Formula, Symmetry, System, expt., Method, Remark, Highest zone-center phonon [cm-1]
Th3Si2, P4/mbm, "+2% biaxial strain in the (100) plane, other dimensions held", -, SevenNet-l3i5 (machine-learned potential), without LO-TO splitting, 273
Sn2GeSe6, P-31m, at 4.5 GPa, -, SevenNet-0+D3(BJ) (machine-learned potential), without LO-TO splitting, 227
RbBr, Fm-3m, on the lattice of RbI, "unstrained RbBr (NaCl type, Fm-3m): zone-centre TO phonon = 92.5 cm⁻¹ (infrared absorption)", RPBE, without LO-TO splitting, 27
Li2 O6 W1 Zr1, R3, -, -, MACE-MPA-0 (machine-learned potential), without LO-TO splitting, 878